Formula & Symmetry & System & Method & Result \\
\hline
t-ZrO$_{2}$ & - & Nb incorporated on the Zr sublattice ($\mathrm{Nb_{Zr}}$), 1-in-8 replacement & PET-OMat-S (machine-learned potential) & substitutional energy 3.4 eV \\
CaCu5-type YNi$_{5}$ & - & neutral Y on the Ni site ($\mathrm{Y_{Ni}}$) (6-fold site), 36-atom supercell, Ni-rich conditions & SevenNet-0 (machine-learned potential) & energy of formation 3.3 eV \\
CdIn$_{2}$O$_{4}$ & I4$_{1}$/amd & Si incorporated on the In sublattice ($\mathrm{Si_{In}}$), 1-in-8 replacement & DFT (PBE) & unit-cell parameter a 6.528 Å; lattice constant c 9.214 Å; average of the 6 shortest interatomic distances from the doping site 1.871 Å; per-atom volume change ΔV/V$_{0}$ -3.358 % \\
W2Mo & Fmmm & (010) surface, 4.5 Å film & DFT (PBEsol) & electron work function 4.6 eV \\